Simulation summary

Calculations on the (010) Sn₂Ga₂Zr₄Cs surface (Cmmm) with DFT-r2SCAN yield an electron work function of 1.6 eV. Calculations on the (302̄) OsCo₂Ge₂As₄ surface (P2₁/c) (nonmagnetic calculation) with DFT-r2SCAN yield an electron work function of 4.8 eV. Calculations on the (10-10) surface of KNa3 (P63/mmc) with DFT-r2SCAN yield an electron work function of 2.3 eV. Calculations on the (111) surface of L12 PtAu3 (Pm-3m) with DFT-r2SCAN yield an electron work function of 5.3 eV. With DFT-r2SCAN, we obtain for the (21-1) surface of Ti4NbOs (C2/m) an electron work function of 3.6 eV. Calculations on the (100) GaRhCoSc surface (F4̄3m) with DFT-r2SCAN yield an electron work function of 4.0 eV. With DFT-r2SCAN, we obtain for the (101̄0) Ru₃Sb surface (P6₃/mmc) an electron work function of 4.5 eV. Calculations on the (001) GaTaAs surface (I4/mmm) with DFT-r2SCAN yield an electron work function of 5.3 eV. With DFT-PBEsol, we obtain for the (112̄1) TaNi₂Si surface (P6₃/mmc) (nonmagnetic calculation) an electron work function of 4.6 eV. With DFT-r2SCAN, we obtain for the (211) surface of Mg3Cu2 (P4132) an electron work function of 3.6 eV. With DFT-r2SCAN, we obtain for the (310) Al₂Ag₆Mg surface (Immm) an electron work function of 4.5 eV. Calculations on the (311) GaRuSc₂ surface (Fm3̄m) with DFT-r2SCAN yield an electron work function of 3.6 eV. Calculations on the (0001) La₅Ge₃ surface (P6₃/mcm) with r2SCAN+rVV10 yield an electron work function of 2.3 eV. With DFT-r2SCAN, we obtain for the (10-10) surface of Ti5Si3N (P63/mcm) an electron work function of 4.5 eV. With DFT-r2SCAN, we obtain for the (211) Ir₇Ti₄Ge₆ surface (Im3̄m) an electron work function of 4.4 eV. With DFT-r2SCAN, we obtain for the (001) Ga₂ZnTi surface (Pmma) an electron work function of 4.1 eV.